DFT results

| compound | space group | case | functional | remark | result | experimental value |
|---|---|---|---|---|---|---|
| tetragonal CuNb2Ti | P4mm | neutral point defect H_i, 32-atom supercell | r2SCAN meta-GGA | - | density of electronic states g(E) within roughly 0.4 eV on either side of the Fermi level 0.944 states/eV per atom | - |
| trigonal AsS2Sc3 | P-3m1 | (10-10) surface plane, 12.9 Å slab | r2SCAN meta-GGA | - | mean nearest-neighbor separation 2.560 Å; z_max − z_min of the slab's atomic positions 11.74 Å; min. internuclear distance 2.468 Å | - |
| rhombohedral BiC2Sc4 | R-3m | point defect Cd_Bi, substituted fraction x = 1/4 | r2SCAN meta-GGA | - | lattice constant a 3.379 Å; c-axis length 39.30 Å; average distance from the dopant site to its 12 nearest neighbors 3.272 Å; change in average atomic volume -0.421 % | - |
| CsYMnBr6 | P312 | (11-20) surface, 3.5 Å film | HSE06 hybrid DFT | - | conduction band minimum below the vacuum level 2.4 eV | - |
| tetragonal VO2 (vanadium(IV) oxide) | I4/m | (110) surface plane, 14.1 Å slab | DFT (PBEsol) | - | density of electronic states g(E) within roughly 0.2 eV on either side of the Fermi level 0.365 states/eV per atom; near-E_F spin polarization 99.12 %; highest spin magnetic moment among all atomic sites 0.917 μB | - |
| tetragonal AgTi2Zr3 | P4/mmm | (110) surface plane, 6.5 Å slab | DFT (PBEsol) | doubtful | density of electronic states g(E) within roughly 0.2 eV on either side of the Fermi level 1.482 states/eV per atom | - |
| Pd2AuBi4 | R-3m | (10-11) surface, 3.9 Å film | r2SCAN meta-GGA | - | density of electronic states g(E) within roughly 0.2 eV on either side of the Fermi level 0.159 states/eV per atom | - |
| orthorhombic AsNV3 | Cmcm | (110) surface plane, 11.7 Å slab | vdW-DF3-opt1 | - | vacuum work function 4.1 eV | - |
| rhombohedral Al7CuPt4 | R3m | - | BEEF-vdW | - | density of electronic states g(E) within roughly 0.4 eV on either side of the Fermi level 0.388 states/eV per atom | - |
| orthorhombic CoHfSi | Pnma | point defect Ag_Hf, substituted fraction x = 1/8 | r²SCAN+SOC | doubtful: it includes the strain energy of another functional's geometry | ΔE_sub 2.9 eV | - |
| monoclinic OS2Y2 | P21/c | (001) surface plane, 10.1 Å slab | r2SCAN meta-GGA | - | ionization potential (IP) 6.3 eV | - |
| rhombohedral Bi2CaO4 | R-3m | - | HSE06 hybrid DFT | - | average electron effective mass 1.47 m₀ | - |
| Hf2ScZn9 | - | (100)-oriented slab, around 8 Å in thickness, indices relative to the ordered structure's axes, outermost Zn exchanged for Ag | HSE06 hybrid DFT | - | computed E_gap 0.0 eV | - |
| rhombohedral C2NbTa | R3m | - | r²SCAN+SOC | - | ΔH_f -0.7 eV/atom | - |
| half-Heusler HfRuSb | - | (110) surface plane, 17.7 Å slab | HISS | - | vacuum work function 4.1 eV | - |
| orthorhombic Au2NiPd3Zn2 | Fmmm | - | DFT (PBEsol) | - | bulk modulus B_0 176 GPa | - |
| rhombohedral antimony(III) iodide | - | point defect Te_I, substituted fraction x = 1/24 | HSE06@PBE | - | computed widest gap in the density of states around E_F 1.894 eV; net spin magnetic moment per cell 1 μB; highest spin magnetic moment among all atomic sites 0.296 μB | undoped SbI3 (R-3): band gap = 2.2 eV |
| orthorhombic CaFHO | Pmn21 | (100) surface plane, 10.6 Å slab | r2SCAN meta-GGA | - | conduction band minimum below the vacuum level 1.1 eV | - |
| rhombohedral CsS2Sc | R3m | neutral point defect Vac_S (site 2 of 2), 28-atom supercell, referenced to the pure elements | r2SCAN meta-GGA | - | formation energy E_f 4.7 eV | - |
| rhombohedral F2NiPd | R-3m | - | r2SCAN meta-GGA | - | computed E_gap 0.0 eV | - |
| AlBiO3 | - | (100)-oriented slab, around 8 Å in thickness, indices relative to the ordered structure's axes, outermost Bi exchanged for Sc | HSEsol | - | computed E_gap 3.8 eV | - |
| monoclinic Cu2HfPd5 | C2/m | neutral point defect Vac_Pd (next to 4 Cu, 2 Hf and 6 Pd), 32-atom supercell | DFT (PBEsol) | - | density of electronic states g(E) within roughly 0.4 eV on either side of the Fermi level 0.295 states/eV per atom | - |
| tetragonal Cu3Mo3Pt2 | P-4m2 | - | r²SCAN-L | - | density of electronic states g(E) within roughly 0.4 eV on either side of the Fermi level 0.644 states/eV per atom | - |
| tetragonal AlMg2Rh2 | P4/mbm | (100) surface plane, 12.6 Å slab | DFT (PBEsol) | - | surface energy γ 2.0 J/m^2 | - |